First-principles data

PSeTa (Immm)
functional: GGA-PBEsol
density: 9.485 g/cm³
mean distance to the nearest neighbour: 2.516 Å
lattice constant a: 3.421 Å
lattice constant b: 4.838 Å
lattice constant c: 12.31 Å
mean distance from the Ta site to its 9 nearest neighbours: 2.663 Å

MoO3-II (P2_1/m), uniaxial strain ∥ [001]: +0.75%
functional: HSE06
theoretical band gap: 3.28 eV
experimental value: unstrained MoO3 (α, orthorhombic): band gap 3.0 eV (bulk, approximate value)

F6FeV (R-3)
functional: GGA-PBEsol
bulk modulus: 14 GPa

PtLiZn (I4mm), on the lattice of PtAuZn
functional: HSE06
theoretical band gap: 0.00 eV

pyrite-type O2Si (Pa-3)
functional: GGA-PBEsol
Poisson's ratio (Hill average): 0.220
longitudinal speed of sound in a polycrystal: 11.85 km/s
transverse speed of sound in a polycrystal: 7.101 km/s
elastic Debye temperature: 1202 K
experimental value: O2Si (amorphous): transverse speed of sound 3.75 km/s (approximate), Debye temperature 491 K (298 K, from elastic constants, from room-temperature elastic data); O2Si (amorphous, fused quartz): longitudinal speed of sound 5.96 km/s; O2Si (amorphous, vitreous): Poisson's ratio 0.17 (298 K)

HfTiW (Imma)
functional: vdW-DF3-opt2
density of states within about 0.2 eV of the Fermi level: 1.555 states/eV per atom

GaLaZn3 (I4mm)
functional: r²SCAN
formation energy: -0.49 eV/atom

CuTlO2 (R-3m)
functional: GGA-PBEsol
volume: 15.3 Å³/atom

ScTa3Ag4 (I4mm)
functional: AM05
remark: doubtful: it includes the strain energy of another functional's geometry
formation energy: 0.15 eV/atom

CdFe2Y3 (P4/mmm)
functional: TASK
theoretical band gap: 0.00 eV

SSn (P3m1), ε_biax = +1.5% in the (0001) plane
functional: LDA
energy relative to the unstrained cell: 2.410 meV/atom
mean in-plane stress, positive in tension: 0.625 GPa

hcp Al, uniaxial strain ∥ [0001]: -1.6%
functional: HSE06
mean Fermi velocity: 16.59 10⁵ m/s
uniaxial stress, positive in tension: -1.156 GPa